First-principles data

When an O atom (bonded to 4 In; 3.62 Å from the defect) at an O vacancy (charge 0; the missing O was bonded to 3 In and 1 Ga; nearest metals In at 1.9 Å, In at 2.0 Å, In at 2.5 Å, Ga at 2.5 Å and Ga at 2.9 Å) in amorphous InGaZnO₄ (a-InGaZnO₄) is calculated with LAK on r2SCAN geometries (remark: such values missed their lab check; a learned potential made the glass), the ¹⁷O quadrupolar coupling constant C_Q is -1.68 MHz.